Simulation summary

homogeneous gas reaction CuI + SiF2 → Cu(SiF2I) (bond insertion) by ωB97M-V//ωB97X-D3(BJ) (remark: this method missed its lab check on activation energies; part of the path wasn't followed, so the barrier may be higher) => relative enthalpy ΔH of the singlet TS at 298 K (separated reactants as zero) -76.0 kJ mol⁻¹
TiN(001)/m-ZrO2(010)/TiN(001) (+5.5 O/nm²), added C atom (bonded to 2 O at 1.27 to 1.30 Å and 1 N at 1.32 Å; 1.3 Å outside the electrode's outer plane) at interstitial C (1.3 Å outside the electrode's outer plane) in a stack by r2SCAN ΔSCF (remark: atoms' shifts narrowly missed their lab check; one small model of the interface; the oxide's binding energies are probably too high) => Fermi-level-referenced C 1s binding energy (calibrated with one measured line) 288.20 eV
substrate-free HfO2 film with a thickness of 5 cation layers, cut parallel to the (111) plane of the polar Pca21 crystal, polar axis c, with 3 HCl taken up on each face per 45 Å² cell by r2SCAN+rVV10 (remark: not checked against measurements; includes the effect of the field from its faces' net charge) => excess normal force per unit width per face along the 7.11 Å cell edge (positive in tension) -1.64 N/m, magnitude of the excess shear force per unit length per face along the 7.11 Å cell edge 0.95 N/m
oxygen vacancy (V_O) close to the interface between amorphous Y2O3 and amorphous SiO2, 0.2 Å into the amorphous SiO2 from interface 1, at a site bonded to 2 Si + 1 Y by DFT-r2SCAN (remark: one site in one model; not converged with the cell's size; the same calculation in HSE06 missed its lab check) => effective Hubbard correlation energy U of the defect at charge +1 -1.23 eV